FeCoRh (No. 107); r2SCAN; optical dielectric constant (real part, 633 nm) -3.5; imaginary permittivity ε″ at 633 nm 25
YMgGe (No. 139); r2SCAN; optical dielectric constant (real part, 633 nm) 6.0; imaginary permittivity ε″ at 633 nm 13
EuTiN₂ (No. 59); r2SCAN; optical dielectric constant (real part, 633 nm) 6.9; imaginary permittivity ε″ at 633 nm 3.1
FeNiRh (No. 107); r2SCAN; optical dielectric constant (real part, 633 nm) -6.0; imaginary permittivity ε″ at 633 nm 27